First-principles data

monoclinic hafnium oxide (P2₁/c), P atom occupying an O lattice site (P_O), O sublattice position coordinated by 3 Hf atoms, mean separation 2.08 Å, total spin magnetization 0 μB (charge state +1), 1 μB (charge state 0) | hybrid DFT (HSE06) (remark: it has rearranged away from the named sites; a lower electronic state was found; one charge is never the lowest (negative U); such energies were too low in their lab check) | vertical PL energy, conduction band electron captured by the defect at q = +1: 0.23 eV | vertical photoionisation energy for electron release from charge state 0: 4.16 eV